formula; symmetry; case; theory; remark; result
CsAgHfTe₃ (cesium silver hafnium telluride); P2₁/m; Cs vacancy; HSE06; -; "transition level above valence band (0/-1) 0.03 eV; transition level below conduction band (0/-1) 0.74 eV"
Ag4 O4 Si1; P4₂/n; C incorporated on the O sublattice; DD-RSH-CAM; further charges may be stable; "transition level above valence band (+2/0) 1.05 eV; transition level below conduction band (+2/0) 1.46 eV; transition level above valence band (0/-1) 1.80 eV; transition level below conduction band (0/-1) 0.72 eV"
ZnInAlO₄ (zinc indium aluminum oxide); Cmcm; Mn incorporated on the Zn sublattice; r2SCAN with HSE06 band edges; further charges may be stable; "transition level above valence band (+2/+1) 0.50 eV; transition level below conduction band (+2/+1) 2.83 eV; transition level above valence band (+1/0) 1.50 eV; transition level below conduction band (+1/0) 1.83 eV"
ZnGa₂Se₄ (zinc gallium selenide); P4̄2m; N incorporated on the Se sublattice; HSE06; further charges may be stable; "transition level above valence band (0/-1) 0.79 eV; transition level below conduction band (0/-1) 1.39 eV"